Relaxed structures from a DFT study of these cases:
- N on O's site with added F near the interface of amorphous HfO2 on amorphous In2O3
- N on O's site near the interface of amorphous HfO2 on amorphous In2O3

They can include metastable forms and reference structures, such as a clean host or a free molecule. Learned potentials proposed many of the starting structures, and made any amorphous part.

A periodic cell (FHf40In52NO157, charge +4), relaxed in r2SCAN:
251
Lattice="11 0 0 0 11 0 0 0 26.2338" pbc="T T T"
O 10.895 9.502 0.011
Hf 5.395 5.515 0.146
Hf 7.746 8.2 0.235
O 9.521 7.2 0.284
O 5.824 9.499 0.303
O 10.878 4.546 0.413
In 9.782 0.233 0.639
O 1.03 0.877 0.571
O 3.763 6.51 0.594
O 7.708 0.956 0.697
In 1.655 5.717 0.809
O 2.683 3.702 0.98
O 2.744 9.764 1.126
In 5.789 0.399 1.424
In 0.706 2.895 1.366
In 4.252 8.377 1.372
O 3.86 1.337 1.609
O 8.664 9.492 1.628
In 7.908 2.956 1.814
O 5.622 4.669 1.945
O 6.656 7.41 1.858
O 9.815 1.989 1.963
In 10.653 8.446 1.952
O 1.409 7.36 2.208
In 2.158 0.218 2.482
In 4.226 3.168 2.646
O 6.255 2.104 2.746
O 0.945 4.828 2.836
O 0.229 10.252 3.141
O 8.209 4.507 3.214
O 1.365 2.027 3.253
In 7.405 8.975 3.267
O 5.75 10.297 3.304
In 6.537 5.898 3.393
O 4.193 7.694 3.37
O 9.622 7.454 3.536
In 10.086 5.413 3.594
In 2.403 6.582 3.845
In 10.353 1.411 3.912
O 3.501 4.634 4.086
O 2.739 10.615 4.495
In 6.272 1.002 4.596
O 4.263 2.09 4.572
In 1.572 3.701 4.578
O 10.381 3.496 4.722
O 6.795 7.51 4.712
O 8.432 1.438 4.832
In 4.301 9.133 4.901
O 8.328 9.74 4.939
In 0.868 9.672 5.116
O 6.399 4.977 5.333
O 2.32 8.131 5.394
In 8.307 3.583 5.468
O 1.284 5.685 5.519
In 8.868 7.803 5.598
O 10.977 0.585 5.715
O 9.17 5.708 5.662
In 4.739 3.771 5.768
In 3.197 0.978 6.081
O 6.549 2.542 6.1
O 5.167 10.775 6.123
O 1.883 2.744 6.408
In 9.045 10.93 6.441
O 10.434 8.984 6.557
In 6.033 6.54 6.674
In 10.773 5.1 6.864
O 4.626 8.099 6.854
O 4.152 5.315 7.127
In 2.625 6.857 7.105
O 7.437 8.076 7.317
O 9.672 3.342 7.433
In 0.343 1.804 7.503
O 4.207 2.343 7.488
O 1.985 0.009 7.578
O 7.513 0.055 7.928
In 6.111 1.601 7.899
In 5.856 9.537 7.894
O 1.488 5.082 8.172
O 10.137 0.294 8.345
In 3.024 3.766 8.425
O 9.776 6.13 8.504
O 1.409 7.708 8.543
In 0.462 9.536 8.465
F 7.058 5.801 8.569
O 6.952 3.061 9.034
O 4.875 0.097 9.067
In 8.439 7.602 9.054
In 8.615 4.26 9.159
O 1.546 2.284 9.285
In 2.802 0.555 9.49
In 0.61 6.056 9.764
O 9.791 9.008 9.823
N 4.024 7.056 9.911
O 4.418 8.336 9.933
O 6.955 9.36 9.863
In 8.643 10.903 9.899
O 3.98 3.815 10.257
O 10.281 4.398 10.337
O 1.476 10.168 10.286
O 5.068 6.293 10.737
In 5.823 3.2 10.792
O 2.905 6.925 10.755
In 0.424 2.849 10.984
O 9.759 1.384 11.095
In 5.406 10.875 11.105
O 8.127 7.028 11.23
In 6.242 7.91 11.204
O 6.839 1.341 11.288
O 3.677 0.992 11.403
O 7.582 4.176 11.39
O 1.622 4.598 11.547
O 0.476 7.127 11.532
In 1.97 8.697 11.588
In 3.591 5.171 11.901
In 9.779 8.303 11.911
O 8.676 10.09 12.182
In 8.363 2.447 12.358
O 5.674 9.39 12.54
O 0.993 1.768 12.744
In 10.465 0.197 12.819
O 4.646 3.558 12.904
In 8.32 5.459 12.863
In 0.405 5.5 13.023
O 0.409 9.412 13.029
In 3.073 2.151 13.058
O 9.965 3.959 13.09
O 3.098 8.91 13.318
O 9.69 6.924 13.541
In 7.3 9.742 13.739
O 9.335 1.514 14.001
O 3.924 5.997 13.962
O 7.131 2.994 14.052
O 1.624 3.897 14.206
O 6.927 5.606 14.363
O 3.679 0.83 14.519
In 2.105 10.329 14.561
Hf 0.118 2.627 14.659
Hf 5.53 4.074 14.741
Hf 4.25 7.987 14.664
O 0.846 6.325 14.899
O 6.196 8.095 14.874
O 8.816 9.034 14.953
O 0.563 0.589 15.131
O 6.997 0.205 15.178
Hf 10.471 7.838 15.374
Hf 2.523 5.345 15.528
Hf 8.004 2.074 15.67
O 9.607 3.526 15.731
O 1.225 8.822 15.702
O 3.674 3.679 15.804
O 3.873 9.632 15.997
Hf 4.919 0.53 16.192
O 5.947 2.508 16.223
Hf 7.163 6.764 16.189
O 9.204 6.388 16.27
O 3.398 7.092 16.268
O 5.758 5.286 16.515
O 9.274 0.75 16.634
O 0.914 2.513 16.607
Hf 8.226 10.017 16.701
O 10.004 9.005 17.103
Hf 0.221 0.773 17.385
Hf 9.336 4.645 17.377
O 1.947 4.976 17.397
O 7.184 8.359 17.377
Hf 2.38 8.524 17.364
O 6.307 10.812 17.513
O 3.627 1.036 17.573
O 8.002 3.117 17.569
Hf 2.636 3.017 17.663
Hf 6.247 3.984 17.973
O 1.429 10.262 18.015
O 0.859 7.367 18.089
O 7.606 5.607 18.186
O 4.455 3.338 18.524
O 10.685 4.405 18.748
O 8.516 10.107 18.849
O 1.552 1.611 18.917
O 10.133 1.46 19.02
Hf 10.291 8.548 19.065
Hf 6.51 9.626 19.123
O 3.27 8.954 19.184
Hf 2.945 0.066 19.441
Hf 1.329 5.738 19.352
O 5.848 7.809 19.52
O 2.18 3.8 19.624
O 3.255 6.163 19.646
O 9.057 7.219 19.811
O 4.968 10.701 19.913
O 6.153 4.451 20.048
Hf 0.266 2.868 20.12
Hf 7.159 6.373 20.227
Hf 8.958 0.52 20.417
O 10.577 9.956 20.423
Hf 4.138 3.616 20.507
O 7.233 1.743 20.575
O 0.521 7.478 20.59
Hf 4.064 7.584 20.627
O 3.677 1.651 20.796
O 7.188 10.194 21.037
O 0.349 4.907 21.132
O 8.485 5.101 21.247
O 2.019 10.65 21.237
O 9.611 2.432 21.295
Hf 5.661 0.734 21.549
O 5.507 6.563 21.624
Hf 7.498 3.443 21.787
Hf 9.912 6.515 21.849
O 3.233 4.661 21.937
Hf 0.917 9.065 21.871
O 1.11 2.413 21.965
O 7.84 7.55 21.966
O 5.416 2.821 22.116
O 2.793 7.952 22.152
O 9.279 0.112 22.378
O 10.036 8.498 22.671
O 4.284 10.872 22.736
Hf 2.526 1.043 22.818
Hf 8.051 9.518 22.877
Hf 1.346 4.421 22.982
O 6.538 4.719 23.214
O 0.566 6.4 23.219
Hf 10.261 1.728 23.258
O 6.789 0.277 23.486
O 8.262 2.722 23.452
Hf 6.639 6.723 23.456
Hf 4.478 4.364 23.557
O 6.195 8.765 23.669
O 0.838 0.492 23.76
O 3.024 2.791 23.787
O 9.076 6.274 23.875
O 1.195 8.944 23.923
O 10.787 3.607 23.961
O 4.702 6.337 24.197
Hf 2.667 7.252 24.157
O 2.56 5.195 24.401
Hf 5.048 10.265 24.553
Hf 10.468 7.847 24.74
O 8.602 9.025 24.799
O 3.152 0.428 24.855
O 9.382 1.097 25.007
Hf 7.434 1.724 25.016
O 3.548 8.886 25.02
In 9.407 4.684 25.21
O 4.965 3.82 25.463
O 5.498 1.094 25.559
O 6.898 6.569 25.553
O 1.237 7.215 25.648
Hf 1.77 10.142 25.574
In 3.54 2.239 25.871
O 7.831 3.586 26.042

A periodic cell (FHf40In52NO157, charge +1, net moment 1 μB), relaxed in r2SCAN:
251
Lattice="11 0 0 0 11 0 0 0 26.2338" pbc="T T T"
O 7.743 3.771 0.027
O 10.879 9.493 0.002
O 9.533 7.129 0.244
Hf 7.726 8.161 0.198
Hf 5.716 5.391 0.335
O 5.867 9.486 0.26
O 0.013 4.548 0.363
In 1.855 5.65 0.46
O 3.986 6.369 0.502
O 1.054 0.802 0.616
In 9.83 0.246 0.654
O 7.707 0.924 0.781
O 2.685 3.647 1.016
O 2.802 9.616 1.178
In 4.362 8.238 1.318
In 5.7 0.345 1.414
In 0.705 2.895 1.458
O 3.736 1.243 1.614
O 6.561 7.187 1.641
O 8.706 9.376 1.624
In 10.745 8.286 1.866
O 9.866 1.97 1.972
In 7.887 2.88 2.044
O 1.485 7.109 2.039
O 5.579 4.617 2.161
In 2.108 0.124 2.499
O 6.051 2.024 2.661
In 4.162 3.068 2.666
O 0.872 4.608 2.91
O 0.253 10.067 3.08
O 8.155 4.716 3.192
O 5.671 10.157 3.236
In 7.575 9.216 3.316
O 1.251 1.862 3.368
O 4.332 7.446 3.356
In 6.266 6.113 3.498
In 10.118 5.364 3.646
In 2.386 6.389 3.721
O 9.959 7.463 3.704
In 10.176 1.402 4.042
O 8.177 2.021 4.079
O 3.404 4.522 4.109
In 6.328 0.94 4.575
O 4.214 2.031 4.62
In 1.527 3.527 4.644
O 7.127 7.68 4.553
O 2.708 10.509 4.55
In 4.33 9.033 4.827
O 8.059 10.485 4.867
O 10.334 3.398 4.969
In 0.839 9.529 5.039
In 8.014 3.785 5.236
O 2.322 7.96 5.22
O 6.218 5.176 5.454
O 1.102 5.561 5.459
In 8.927 7.55 5.636
O 9.123 5.529 5.697
O 10.691 0.378 5.78
In 4.681 3.746 5.753
O 6.563 2.545 6.119
O 5.157 10.777 6.073
In 3.212 0.867 6.155
O 1.766 2.54 6.48
O 10.543 8.735 6.5
O 4.799 8.044 6.637
In 8.995 10.345 6.718
In 10.658 4.64 6.836
In 2.335 6.637 6.882
O 3.882 5.227 7.075
In 5.693 6.274 7.336
O 7.93 8.384 7.324
O 4.164 2.449 7.464
In 0.282 1.466 7.597
O 1.878 10.849 7.63
In 5.997 1.539 7.841
O 9.767 2.966 7.783
In 5.894 9.469 7.839
O 7.469 0.074 7.942
O 1.299 4.997 8.136
O 9.651 5.778 8.429
In 2.785 3.628 8.473
O 1.712 7.641 8.555
In 0.491 9.287 8.591
O 10.101 10.874 8.556
O 6.999 5.103 8.654
O 4.723 0.051 8.815
O 5.999 7.655 9.031
In 8.161 7.126 9.056
O 1.47 2.089 9.354
In 8.96 3.975 9.453
In 2.732 0.258 9.606
In 0.45 6.269 9.604
O 6.529 2.214 9.732
O 3.985 4.708 9.823
O 10.092 8.043 9.796
In 8.524 0.206 9.952
In 5.906 4.132 10.22
O 6.833 10.029 10.339
O 1.385 9.896 10.462
O 9.367 2.035 10.596
O 10.648 4.657 10.671
F 4.05 9.561 10.829
In 5.508 0.606 10.854
In 0.385 2.685 11.109
In 5.864 8.274 11.059
O 3.616 1.277 11.217
O 7.763 7.208 11.226
O 7.769 4.314 11.278
O 1.516 6.618 11.512
In 3.383 5.416 11.715
O 2.078 3.818 11.847
In 9.594 8.27 11.782
In 2.288 8.579 11.796
O 9.056 10.295 11.938
O 4.315 7.215 11.977
O 6.859 1.102 12.343
In 8.313 2.593 12.445
N 5.307 4.205 12.486
O 0.867 1.39 12.775
In 0.348 5.256 12.816
In 7.836 5.703 12.859
In 2.89 2.188 12.975
O 10.201 3.543 12.98
O 5.982 8.953 13.049
O 4.848 3.098 13.125
O 0.193 8.875 13.128
O 9.65 6.682 13.189
In 7.357 10.396 13.428
In 10.48 10.85 13.404
O 3.153 8.994 13.606
O 9.195 1.466 14.046
O 3.885 5.711 14.029
O 7.389 3.733 14.18
Hf 4.686 7.748 14.216
O 1.509 3.85 14.341
O 6.487 6.294 14.291
O 3.658 1.01 14.539
O 0.799 6.347 14.608
Hf 0.077 2.544 14.693
Hf 5.4 4.374 14.743
O 8.885 9.377 14.75
In 2.297 10.412 14.835
Hf 10.548 7.887 14.962
O 0.504 0.459 15.186
O 6.93 0.455 15.212
Hf 2.417 5.451 15.501
Hf 7.95 2.318 15.652
O 9.704 3.668 15.7
O 5.927 8.407 15.657
O 1.124 8.816 15.693
O 3.607 3.821 15.889
O 3.357 7.227 16.026
O 9.179 6.596 16.076
Hf 4.903 0.658 16.216
O 5.94 2.694 16.217
Hf 7.11 7.021 16.343
O 3.711 9.967 16.35
O 5.777 5.437 16.53
O 0.899 2.401 16.636
Hf 8.199 10.235 16.602
O 9.162 1.021 16.654
O 10.129 9.702 17.185
Hf 9.371 4.85 17.267
Hf 2.434 8.561 17.265
O 1.792 5.097 17.374
Hf 0.082 0.719 17.499
O 8.037 3.345 17.511
O 6.282 10.812 17.484
Hf 2.567 3.11 17.642
O 7.718 8.491 17.601
O 3.686 1.299 17.661
Hf 6.231 4.119 17.943
O 1.532 10.363 17.958
O 0.752 7.493 18.08
O 7.628 5.771 18.161
O 4.382 3.642 18.492
O 10.599 4.537 18.754
O 8.444 10.413 18.919
O 1.466 1.656 18.987
Hf 10.211 8.688 18.952
O 10.051 1.602 19.09
Hf 6.56 9.726 19.126
O 3.212 8.966 19.163
Hf 2.9 0.156 19.335
Hf 1.239 5.859 19.324
O 5.848 7.884 19.374
O 2.088 3.898 19.611
O 3.221 6.16 19.654
O 4.919 10.771 19.821
O 9.072 7.317 19.852
O 6.176 4.552 20.014
Hf 0.211 2.981 20.128
Hf 7.181 6.469 20.172
O 10.597 10.042 20.339
Hf 8.887 0.676 20.474
Hf 4.073 3.851 20.466
Hf 4.047 7.661 20.511
O 7.185 1.89 20.593
O 0.509 7.555 20.573
O 3.697 1.821 20.653
O 7.084 10.347 21.111
O 0.289 5.003 21.152
O 2.056 10.773 21.236
O 8.442 5.212 21.278
Hf 5.504 0.933 21.355
O 9.554 2.579 21.369
O 5.52 6.64 21.481
Hf 7.451 3.568 21.839
Hf 9.903 6.619 21.822
Hf 0.913 9.165 21.781
O 1.087 2.532 21.983
O 3.155 4.764 22.005
O 7.817 7.654 21.974
O 2.819 8.103 22.042
O 5.336 2.993 22.075
O 9.271 0.199 22.408
O 10.045 8.597 22.642
O 4.374 0.129 22.767
Hf 2.449 1.12 22.84
Hf 8.024 9.619 22.907
Hf 1.291 4.51 22.997
O 6.483 4.812 23.243
O 0.675 6.545 23.17
Hf 10.204 1.855 23.311
Hf 6.497 6.839 23.351
O 8.137 2.77 23.522
Hf 4.443 4.42 23.605
O 6.124 8.85 23.602
O 6.933 0.23 23.829
O 0.777 0.642 23.769
O 2.996 2.845 23.834
O 1.214 9.086 23.842
O 9.237 6.331 23.868
O 4.556 6.459 23.897
O 10.701 3.748 23.962
Hf 2.663 7.343 24.002
O 2.479 5.259 24.515
Hf 5.062 10.344 24.545
Hf 10.495 7.911 24.666
O 8.603 9.011 24.793
O 3.103 0.407 24.863
O 3.579 8.902 24.966
O 9.404 1.276 25.113
Hf 7.416 1.773 25.134
In 9.387 4.836 25.362
O 6.893 6.598 25.395
O 4.962 3.883 25.501
O 5.438 1.172 25.634
O 1.313 7.413 25.609
Hf 1.82 10.045 25.635
In 3.515 2.231 25.881

A periodic cell (FHf40In52NO157, net moment 2 μB), relaxed in r2SCAN:
251
Lattice="11 0 0 0 11 0 0 0 26.2338" pbc="T T T"
O 10.913 9.488 0.046
Hf 5.435 5.515 0.186
O 9.538 7.158 0.248
Hf 7.751 8.175 0.201
O 5.899 9.488 0.181
O 10.984 4.584 0.442
In 9.841 0.226 0.637
O 1.076 0.848 0.564
O 3.832 6.55 0.582
In 1.767 5.741 0.684
O 7.731 0.868 0.759
O 2.719 3.72 1.002
O 2.811 9.696 1.137
In 5.709 0.353 1.362
In 0.773 2.903 1.387
In 4.4 8.367 1.508
O 3.772 1.318 1.61
O 6.517 7.365 1.746
O 8.663 9.344 1.704
O 9.896 1.993 1.88
In 7.907 2.838 1.988
O 5.573 4.601 1.962
In 10.692 8.414 1.999
O 1.428 7.296 2.127
In 2.098 0.173 2.465
O 6.092 1.981 2.673
In 4.204 3.102 2.734
O 8.349 4.772 2.7
O 1.054 4.79 2.953
O 5.442 9.958 2.985
O 0.178 10.261 3.175
O 1.332 1.996 3.274
In 6.64 5.841 3.257
In 7.338 9.077 3.292
O 4.177 7.48 3.446
In 10.136 5.277 3.566
O 9.919 7.387 3.697
In 2.306 6.495 3.823
In 10.248 1.468 3.895
O 8.229 2.148 4.122
O 3.521 4.555 4.228
O 7.13 7.443 4.546
O 2.655 10.721 4.508
In 6.33 1.046 4.626
O 4.338 2.082 4.734
In 1.642 3.57 4.689
In 4.093 9.166 4.707
O 7.796 10.443 4.793
O 10.488 3.46 4.858
O 6.436 4.893 5.207
O 2.134 8.138 5.276
In 0.826 9.856 5.277
O 9.189 5.479 5.629
In 9.094 7.523 5.64
O 10.416 0.596 5.725
In 8.33 3.528 5.705
O 1.377 5.596 5.65
In 4.782 3.794 5.899
O 5.111 10.694 5.911
In 3.264 0.863 6.327
O 6.689 2.368 6.345
In 6.143 6.662 6.34
O 1.807 2.487 6.479
O 4.557 8.053 6.499
O 10.271 8.992 6.49
In 8.777 10.541 6.639
In 10.816 4.904 6.929
In 2.618 6.859 6.978
O 7.582 8.02 7.104
O 1.558 10.729 7.249
O 4.451 5.537 7.274
In 0.218 1.563 7.509
O 4.22 2.622 7.569
O 9.614 3.24 7.576
In 5.523 9.448 7.759
O 7.208 10.742 8.038
In 5.92 1.448 8.055
O 1.647 4.972 8.219
O 10.059 6.451 8.16
O 4.273 0.079 8.393
O 9.897 0.192 8.398
O 7.289 5.38 8.544
O 1.609 7.786 8.53
In 0.299 9.435 8.572
In 2.828 3.425 8.866
In 8.265 7.276 8.976
O 5.786 7.821 9.141
In 5.367 5.77 9.234
O 1.403 1.979 9.365
In 8.5 3.79 9.459
O 6.862 2.405 9.557
In 0.625 6.153 9.585
O 9.484 8.912 9.666
In 8.473 0.02 10.009
In 2.876 0.17 9.986
O 4.349 4.246 10.138
O 10.271 4.602 10.318
O 1.1 10.108 10.48
O 9.322 1.95 10.711
F 3.034 6.776 10.705
O 6.634 10.435 10.829
O 3.755 9.493 10.854
In 0.284 2.802 11.026
O 3.668 1.743 11.134
O 7.798 7.394 11.1
In 5.626 8.656 11.139
In 5.59 2.684 11.206
O 7.377 4.311 11.419
O 1.705 4.483 11.439
O 0.457 7.191 11.366
In 2.079 8.57 11.626
N 5.301 6.522 11.676
In 9.626 8.323 11.737
In 3.576 5.149 12.025
O 8.912 10.306 12.133
In 8.427 2.823 12.524
O 0.968 1.493 12.627
O 6.711 1.652 12.582
In 0.148 5.468 12.647
In 7.545 5.998 12.653
O 10.334 3.631 12.944
O 4.638 3.554 13.008
In 6.955 10.681 13.019
In 2.992 2.162 13.117
In 10.545 0.004 13.16
O 9.45 6.716 13.255
O 0.035 8.983 13.311
O 5.802 8.975 13.295
O 3.002 8.578 13.518
O 9.309 1.545 13.994
O 3.91 5.857 14.047
O 1.777 3.658 14.173
O 7.374 3.754 14.317
O 6.408 6.308 14.343
O 3.704 0.757 14.44
O 0.791 6.189 14.512
Hf 0.188 2.522 14.643
Hf 4.683 7.844 14.637
In 2.228 10.137 14.673
Hf 5.453 4.311 14.831
O 0.588 0.409 15.02
Hf 10.483 7.751 14.974
O 7.021 0.3 15.12
O 8.616 8.632 15.271
Hf 2.4 5.378 15.471
Hf 7.984 2.199 15.588
O 9.794 3.537 15.709
O 1.093 8.649 15.764
O 3.682 3.817 15.911
O 3.792 9.651 16.032
Hf 4.93 0.509 16.123
O 5.959 8.225 16.102
O 5.932 2.54 16.153
O 3.341 7.038 16.208
O 9.463 6.361 16.28
Hf 7.398 6.997 16.416
O 9.242 0.888 16.527
O 1.007 2.304 16.567
O 5.951 5.343 16.561
Hf 8.207 10.128 16.624
Hf 9.452 4.631 17.328
O 1.75 4.954 17.333
Hf 2.424 8.474 17.315
O 10.184 9.712 17.287
Hf 0.145 0.62 17.444
O 6.203 10.566 17.378
O 8.044 3.153 17.494
O 3.727 1.123 17.564
Hf 2.626 3.022 17.633
O 7.983 8.363 17.874
O 1.678 10.33 17.873
Hf 6.299 4.002 17.961
O 0.805 7.411 18.148
O 7.731 5.62 18.218
O 4.462 3.428 18.513
O 10.673 4.38 18.822
O 8.275 10.61 18.793
Hf 10.162 8.487 18.896
O 1.565 1.587 18.953
O 10.158 1.482 19.051
Hf 6.541 9.659 19.125
O 3.294 8.926 19.188
Hf 2.977 0.078 19.367
Hf 1.283 5.752 19.364
O 5.895 7.789 19.458
O 2.177 3.811 19.609
O 3.243 6.131 19.607
O 9.158 7.083 19.924
O 4.995 10.753 19.875
O 6.196 4.459 20.04
Hf 0.299 2.856 20.133
Hf 7.219 6.37 20.2
O 10.487 9.855 20.28
Hf 8.931 0.594 20.415
Hf 4.133 3.659 20.488
O 7.216 1.786 20.623
O 0.561 7.425 20.624
Hf 4.082 7.56 20.558
O 3.7 1.689 20.779
O 7.165 10.198 21.074
O 0.361 4.891 21.181
O 1.978 10.683 21.193
O 9.617 2.464 21.322
O 8.463 5.103 21.34
Hf 5.64 0.76 21.537
O 5.534 6.548 21.585
Hf 7.48 3.46 21.845
Hf 0.896 9.061 21.775
Hf 9.942 6.493 21.852
O 1.115 2.424 22.002
O 3.219 4.676 21.966
O 7.847 7.575 21.969
O 5.394 2.857 22.135
O 2.828 7.975 22.085
O 9.332 0.095 22.369
O 10.052 8.49 22.653
O 4.277 10.884 22.716
Hf 2.506 1.028 22.822
Hf 8.068 9.527 22.863
Hf 1.343 4.41 23.032
O 0.627 6.412 23.245
Hf 10.254 1.742 23.276
O 6.531 4.71 23.275
Hf 6.623 6.73 23.409
O 6.793 0.274 23.511
O 8.245 2.682 23.482
Hf 4.477 4.357 23.575
O 6.206 8.759 23.646
O 0.839 0.535 23.795
O 3.009 2.787 23.811
O 1.204 8.986 23.846
O 9.141 6.271 23.896
O 10.764 3.625 24.012
O 4.681 6.354 24.129
Hf 2.682 7.267 24.067
O 2.548 5.202 24.473
Hf 5.075 10.26 24.531
Hf 10.495 7.849 24.708
O 8.627 9.026 24.798
O 3.164 0.404 24.868
O 3.563 8.888 24.929
O 9.39 1.066 25.018
Hf 7.463 1.722 25.086
In 9.407 4.743 25.343
O 4.955 3.839 25.483
O 6.923 6.541 25.507
O 5.499 1.119 25.57
O 1.304 7.333 25.618
Hf 1.824 10.061 25.579
In 3.535 2.232 25.883
O 7.878 3.52 26.119

A periodic cell (FHf40In52NO157, charge +2, net moment 2 μB), relaxed in r2SCAN:
251
Lattice="11 0 0 0 11 0 0 0 26.2338" pbc="T T T"
O 10.871 9.519 0.001
Hf 7.723 8.166 0.218
Hf 5.618 5.481 0.312
O 9.524 7.193 0.284
O 5.826 9.51 0.268
O 10.937 4.556 0.376
In 1.786 5.647 0.506
O 3.895 6.42 0.489
O 1.02 0.859 0.587
In 9.793 0.253 0.659
O 7.688 0.92 0.744
O 2.658 3.671 1.002
O 2.736 9.688 1.147
In 4.268 8.297 1.278
In 5.687 0.38 1.393
In 0.674 2.909 1.44
O 3.732 1.289 1.596
O 6.494 7.208 1.59
O 8.678 9.411 1.641
In 10.754 8.338 1.866
O 9.835 1.98 1.971
In 7.875 2.923 2.019
O 1.502 7.177 2.031
O 5.559 4.665 2.121
In 2.08 0.184 2.472
O 6.044 2.069 2.625
In 4.154 3.125 2.648
O 0.885 4.673 2.878
O 0.235 10.127 3.079
O 8.147 4.777 3.154
O 4.313 7.522 3.32
In 7.547 9.334 3.334
O 5.638 10.248 3.272
O 1.234 1.917 3.353
In 6.259 6.178 3.445
In 10.111 5.393 3.606
In 2.375 6.458 3.724
O 10.038 7.49 3.709
In 10.153 1.469 4.049
O 8.157 2.112 4.079
O 3.404 4.591 4.099
O 7.175 7.725 4.494
O 2.703 10.592 4.536
In 6.305 1.05 4.569
O 4.215 2.116 4.612
In 1.529 3.587 4.619
In 4.297 9.122 4.766
O 10.337 3.476 4.94
O 8.029 10.591 4.885
In 0.84 9.602 5.034
In 8.001 3.879 5.221
O 2.318 8.03 5.219
O 6.209 5.257 5.388
O 1.136 5.608 5.475
In 8.979 7.615 5.579
O 9.13 5.591 5.707
O 10.677 0.447 5.783
In 4.664 3.837 5.758
In 3.182 0.959 6.14
O 6.549 2.655 6.124
O 5.152 10.938 6.131
O 1.749 2.598 6.458
O 4.82 8.169 6.55
O 10.557 8.811 6.501
In 8.98 10.418 6.725
In 10.686 4.706 6.83
In 2.365 6.699 6.887
O 3.95 5.335 7.101
In 5.765 6.422 7.2
O 7.958 8.448 7.249
O 4.143 2.528 7.476
In 0.288 1.53 7.607
O 1.87 10.91 7.623
In 5.967 1.579 7.797
O 9.812 3.049 7.81
In 5.859 9.564 7.799
O 7.445 0.119 7.985
O 1.342 5.05 8.155
In 2.809 3.693 8.54
O 7.097 5.257 8.511
O 9.736 5.838 8.456
O 1.732 7.715 8.549
In 0.479 9.348 8.556
O 10.078 10.949 8.556
O 4.696 0.096 8.893
O 6.037 7.761 8.935
In 8.239 7.228 8.966
O 1.494 2.139 9.382
In 9.033 4.07 9.489
In 2.705 0.29 9.612
In 0.532 6.333 9.63
O 6.478 2.365 9.662
O 10.18 8.092 9.816
O 4.012 4.804 9.874
In 8.53 0.311 9.983
In 5.972 4.349 10.014
O 6.8 10.162 10.448
O 1.272 10.029 10.453
O 9.349 2.179 10.625
F 3.81 8.965 10.643
In 5.533 0.799 10.828
O 10.702 4.774 10.755
In 5.824 8.341 10.956
O 7.815 7.418 11.068
In 0.41 2.769 11.159
O 7.701 4.482 11.275
O 3.59 0.957 11.403
O 1.622 6.622 11.613
O 2.256 3.679 11.774
In 3.425 5.408 11.817
In 9.598 8.368 11.784
In 2.014 8.703 11.835
O 9.082 10.388 11.913
O 5.145 6.648 12.052
O 6.899 1.226 12.318
N 5.233 3.705 12.256
In 8.289 2.766 12.513
In 7.504 6.073 12.663
O 0.804 1.412 12.8
In 0.151 5.419 12.894
In 2.834 2.088 13.016
O 10.2 3.596 13.01
O 6.027 8.897 12.997
O 0.215 8.919 13.148
O 4.856 2.985 13.215
O 9.469 6.79 13.204
In 7.312 10.453 13.315
O 3.222 8.82 13.502
In 10.428 10.868 13.482
O 3.903 5.558 14.017
O 9.195 1.51 14.07
Hf 4.789 7.625 14.144
O 7.234 3.532 14.295
O 1.5 3.873 14.286
O 6.466 6.091 14.434
O 3.654 0.927 14.56
O 8.881 9.429 14.615
Hf 0.086 2.554 14.681
O 0.665 6.338 14.741
In 2.351 10.283 14.777
Hf 5.382 4.255 14.989
O 0.571 0.447 15.207
O 6.916 0.373 15.196
Hf 10.438 7.962 15.155
Hf 2.364 5.424 15.488
O 5.969 8.32 15.567
Hf 7.958 2.205 15.708
O 9.681 3.588 15.734
O 1.183 8.797 15.681
O 3.588 3.748 15.918
O 3.366 7.152 15.998
O 9.069 6.503 16.117
Hf 4.895 0.586 16.261
O 5.922 2.593 16.343
Hf 7.052 6.899 16.43
O 3.697 9.907 16.381
Hf 8.154 10.092 16.544
O 9.222 0.809 16.644
O 0.937 2.433 16.63
O 5.734 5.309 16.701
O 9.944 9.06 16.924
Hf 9.364 4.782 17.296
Hf 2.443 8.489 17.263
O 1.841 5.043 17.382
Hf 0.16 0.78 17.473
O 6.312 10.811 17.507
O 8.075 3.229 17.572
O 7.489 8.431 17.603
O 3.664 1.21 17.695
Hf 2.6 3.085 17.695
Hf 6.296 3.989 18.102
O 0.795 7.412 18.062
O 1.334 10.245 18.054
O 7.633 5.665 18.25
O 4.424 3.515 18.567
O 10.635 4.49 18.744
O 8.579 10.269 18.813
Hf 10.263 8.643 18.946
O 1.502 1.637 18.978
O 10.081 1.579 19.055
Hf 6.598 9.676 19.123
O 3.219 8.979 19.15
Hf 1.274 5.824 19.331
Hf 2.925 0.092 19.387
O 5.846 7.861 19.432
O 2.135 3.867 19.647
O 3.216 6.215 19.612
O 9.075 7.319 19.833
O 4.964 10.695 19.917
Hf 0.229 2.952 20.135
O 6.177 4.483 20.126
Hf 7.18 6.449 20.232
Hf 8.959 0.583 20.436
O 10.559 10.007 20.389
Hf 4.102 3.687 20.541
Hf 4.046 7.666 20.532
O 7.215 1.818 20.584
O 0.508 7.536 20.554
O 3.697 1.707 20.766
O 7.215 10.264 21.044
O 0.306 4.965 21.148
O 2.008 10.733 21.23
O 8.477 5.167 21.271
O 9.583 2.508 21.352
Hf 5.627 0.796 21.515
O 5.508 6.643 21.523
Hf 7.482 3.511 21.828
Hf 9.926 6.577 21.827
Hf 0.902 9.128 21.803
O 1.104 2.489 21.974
O 3.212 4.736 21.993
O 7.832 7.606 21.987
O 2.809 8.073 22.071
O 5.389 2.87 22.153
O 9.288 0.168 22.408
O 10.035 8.555 22.657
O 4.278 10.961 22.741
Hf 2.488 1.091 22.819
Hf 8.052 9.582 22.892
Hf 1.331 4.476 22.991
O 0.689 6.51 23.143
O 6.49 4.796 23.209
Hf 10.236 1.803 23.297
Hf 6.5 6.821 23.379
O 6.799 0.336 23.542
O 8.224 2.821 23.539
Hf 4.466 4.404 23.618
O 6.158 8.853 23.622
O 0.815 0.597 23.789
O 3.006 2.836 23.812
O 9.253 6.297 23.881
O 1.191 9.049 23.863
O 10.77 3.683 23.969
O 4.579 6.439 23.975
Hf 2.646 7.319 24.036
O 2.49 5.237 24.506
Hf 5.035 10.328 24.536
Hf 10.475 7.891 24.695
O 8.581 9.03 24.797
O 3.128 0.441 24.864
O 3.543 8.912 24.985
O 9.367 1.172 25.054
Hf 7.418 1.781 25.097
In 9.374 4.726 25.272
O 6.924 6.577 25.402
O 4.965 3.885 25.519
O 5.463 1.152 25.58
O 1.259 7.344 25.602
Hf 1.774 10.126 25.581
In 3.515 2.258 25.872
O 7.779 3.661 26.199
